Simulation summary

Q: What does RPBE give for an isolated Mn adatom at the A-type step (square microfacet) of Ni(111)?
A: The distance to the nearest Ni atom (at the step's foot) is 2.47 Å, the Bader charge (at the step's foot) is 0.55 e and the magnitude of its Hirshfeld spin moment (at the step's foot) is 4.17 μB.